DFT results

GGA-PBEsol run on Al1 As1 (Pa-3, cubic) finished: reciprocal of the direction-averaged inverse hole effective mass = 0.111 m_0, G_VRH = 42.77 GPa, Young's modulus (Voigt–Reuss–Hill average) = 107.1 GPa, elastic stiffness c11 = 125.4 GPa, elastic stiffness c12 = 44.95 GPa; vs observed: Al1 As1 (F-43m): shear modulus 42.4 GPa, Young's modulus 116 GPa
PBE+D3 run on hexagonal LiI, -2.25% biaxial (0001) strain at constant perpendicular cell length finished: reciprocal of the direction-averaged inverse hole effective mass = 0.910 m_0